Calculated properties

| Formula | Symmetry | Case | Method | Remark | Result |
|---|---|---|---|---|---|
| AgSe2SrTeY | Cmcm | - | r²SCAN and r²SCAN+rVV10 | - | maximum polar-mode LO frequency ωLO 211 cm^-1 |
| bixbyite Lu2O3 | - | at 600 K | r2SCAN meta-GGA | - | lattice thermal conductivity 6.6 W/m·K; phonon thermal conductivity of the isotopically pure crystal 6.6 W/m·K; lattice thermal conductivity at a grain size of 100 nm 4.2 W/m·K; thermal diffusivity due to phonons 2.3 mm²/s; isochoric heat capacity per unit volume 2.81 MJ/(m³ K); heat-capacity-weighted anharmonic linewidth (% of frequency) 2.9 |
| Sr3YRhO6 | R-3c | electrons | HSE06+SOC | - | 600 K Seebeck coefficient when doped to 1e+18 carriers per cubic centimeter -821 μV/K; 600 K Seebeck coefficient when doped to 1e+19 carriers per cubic centimeter -622 μV/K; 600 K Seebeck coefficient when doped to 1e+20 carriers per cubic centimeter -424 μV/K; 600 K Seebeck coefficient when doped to 1e+21 carriers per cubic centimeter -228 μV/K |
| HfGe2F8 | C2/m | electrons | r²SCAN+SOC | - | 900 K Seebeck coefficient when doped to 1e+18 carriers per cubic centimeter -750 μV/K; 900 K Seebeck coefficient when doped to 1e+19 carriers per cubic centimeter -552 μV/K; 900 K Seebeck coefficient when doped to 1e+20 carriers per cubic centimeter -354 μV/K; 900 K Seebeck coefficient when doped to 1e+21 carriers per cubic centimeter -157 μV/K |
| BaAgAuSe2 | Cmme | holes | r²SCAN+SOC | The undoped crystal's own electrons and holes change the coefficient by 10 μV/K or more up to 10¹⁸ per cm³ at 900 K, and the second set's often at heavier doping and lower temperature too. Those values hang on the gap, and on giving electrons and holes the same relaxation time. r2SCAN usually makes a gap too narrow. HSE06 gives these bands a gap of 1.26 eV | max. power factor/τ (T = 300 K) 3.6 ×10¹⁰ W/(m K² s); max. power factor/τ (T = 600 K) 9.7 ×10¹⁰ W/(m K² s); max. power factor/τ (T = 900 K) 18 ×10¹⁰ W/(m K² s) |
| FSSr | Cmce | - | r2SCAN meta-GGA | - | dimensionless Fröhlich hole–phonon coupling constant 3.43; Eb (hole polaron) 129 meV; average ħω_LO 35 meV |
| cubic perovskite Cl3CsSn | - | holes | r²SCAN+SOC | The undoped crystal's own electrons and holes change the coefficient by 10 μV/K or more up to 10¹⁸ per cm³ at 900 K, and the second set's often at heavier doping and lower temperature too. Those values hang on the gap, and on giving electrons and holes the same relaxation time. r2SCAN usually makes a gap too narrow. HSE06 gives these bands a gap of 0.81 eV | 900 K Seebeck coefficient when doped to 1e+18 carriers per cubic centimeter 296 μV/K; 900 K Seebeck coefficient when doped to 1e+19 carriers per cubic centimeter 162 μV/K |
| Ag4Br2ClI | I-42m | - | r²SCAN+rVV10 | has imaginary modes | min. phonon freq. (imag. as negative) -13 cm^-1; maximum phonon wavenumber 202 cm^-1; zone-center wavenumber νLO of the highest longitudinal mode 202 cm^-1 |
| Al5CuSe8 | C2 | at 300 K | r2SCAN meta-GGA | - | lattice thermal conductivity along the a axis within a single 100 nm grain 2.8 W/m·K; lattice contribution to the thermal conductivity along b within one grain of size 100 nm 3.1 W/m·K; c-axis lattice thermal conductivity of a single 100 nm grain 2.8 W/m·K |
| Cu2MoSe4 | I-42m | at 600 K | r²SCAN+rVV10 | - | 50% thermal conductivity accumulation frequency 42 cm^-1; 90% thermal conductivity accumulation frequency 90 cm^-1 |
| Fe2O5P | C2/c | at 300 K | r²SCAN+U | - | 50% thermal conductivity accumulation frequency at 100 nm grain size 106 cm^-1; 90% thermal conductivity accumulation frequency at 100 nm grain size 244 cm^-1 |
| matlockite-type BaBrH | - | at 600 K | r²SCAN+rVV10 | - | 50% thermal conductivity accumulation frequency at 100 nm grain size 57 cm^-1; 90% thermal conductivity accumulation frequency at 100 nm grain size 100 cm^-1 |
| B5Be6CsNa2O15 | C2 | - | r2SCAN meta-GGA | - | highest longitudinal piezoelectric constant e 0.09 C/m2; hydrostatic d coefficient magnitude 0.3 pC/N; maximum k_t² 0.1 % |
| ordered Sn0.5Ge0.5O2 | I41md | n-type conduction | HSE06+SOC | - | 600 K Seebeck coefficient when doped to 1e+18 carriers per cubic centimeter -404 μV/K; 600 K Seebeck coefficient when doped to 1e+19 carriers per cubic centimeter -214 μV/K; 600 K Seebeck coefficient when doped to 1e+20 carriers per cubic centimeter -70 μV/K |
| Ca6Al7O16 | I-43d | - | r2SCAN meta-GGA | - | orientation-averaged linear expansion coefficient α(300 K) 5.4 ×10⁻⁶ K⁻¹; mean coefficient of linear thermal expansion from 300 to 1000 K 6.9 ×10⁻⁶ K⁻¹; fully quasi-harmonic thermal expansion coefficient at room temperature 5.5 ×10⁻⁶ K⁻¹; Gruneisen constant at room temperature 0.82; thermal pressure coefficient at room temperature 1.7 MPa/K; ΔVZP/V_static 0.75 % of volume |
| NiTi2O5 | Cmcm | at 600 K | r²SCAN+U | - | lattice thermal conductivity along the a axis within a single 100 nm grain 3.9 W/m·K; lattice contribution to the thermal conductivity along b within one grain of size 100 nm 3.2 W/m·K; c-axis lattice thermal conductivity of a single 100 nm grain 3.1 W/m·K |
| BCuO2 | I-42d | - | r2SCAN meta-GGA | - | high-frequency dielectric constant ε∞ 4.32; ε_ionic 6.02; index of refraction (n) 2.08; birefringence magnitude 0.013; sub-bandgap reflectance 0.123; electronic polarizability 4.02 Å³ per formula unit |
| AlHfIrMg | F-43m | - | r2SCAN meta-GGA | - | one-dimensional rms displacement of Mg atoms at 0 K 0.053 Å; one-dimensional rms displacement of Hf atoms at 0 K 0.028 Å; one-dimensional rms displacement of Ir atoms at 0 K 0.029 Å; one-dimensional rms displacement of Al atoms at 0 K 0.050 Å |
| BaAg2TiS4 | I222 | - | r2SCAN meta-GGA | signs depend on the cell's orientation | piezoelectric constant e14 -0.12 C/m2; piezoelectric constant e25 0.22 C/m2; piezoelectric constant e36 -0.13 C/m2 |
| scheelite-type AsO4Sm | - | - | r2SCAN meta-GGA | - | maximum polar-mode LO frequency ωLO 891 cm^-1 |
| B6BrCs3H12Se4 | P63mc | - | r2SCAN meta-GGA | signs depend on the cell's orientation | piezoelectric coefficient d15 -0.5 pC/N; piezoelectric coefficient d31 -1.4 pC/N; piezoelectric coefficient d33 4.5 pC/N |
| BaO9Ti4 | Pmmn | n-type conduction | HSE06+SOC | - | 600 K Seebeck coefficient when doped to 1e+18 carriers per cubic centimeter -708 μV/K; 600 K Seebeck coefficient when doped to 1e+19 carriers per cubic centimeter -510 μV/K; 600 K Seebeck coefficient when doped to 1e+20 carriers per cubic centimeter -314 μV/K; 600 K Seebeck coefficient when doped to 1e+21 carriers per cubic centimeter -138 μV/K |
| B4Yb | P4/mbm | - | r2SCAN meta-GGA | - | volume per atom 10 A^3/atom |
| BiO8P2Y | I-4m2 | - | r2SCAN meta-GGA | signs depend on the cell's orientation | second harmonic generation (SHG) coefficient d31 -0.24 pm/V |